First-principles data

the aqueous cleavage of the Si-O bond of Si(OH)3-OSi(OH)3 (a cluster model of SiO2) by water (helped by acetic acid), 3 further explicit waters, etchant at 1 mol/L, an alternative to the lowest path found, associative path
functional: ωB97M-V/SMD//B3LYP-D4
remark: this method missed its lab check
Δ‡G at 25 °C (greatest increase from the reactants or any preceding local minimum): 84.6 kJ mol⁻¹

OH-terminated α-cristobalite SiO2(101) bearing 4.9 single Si–OH groups per square nanometer, intact adsorbed AlCl, adsorbed at a surface density of 0.61 × 10¹⁴ per cm²
functional: r2SCAN on r2SCAN+rVV10 geometries
remark: at best metastable, as a reacted form is lower
adsorbate-induced vacuum level shift relative to the adsorbate-free surface: 0.36 eV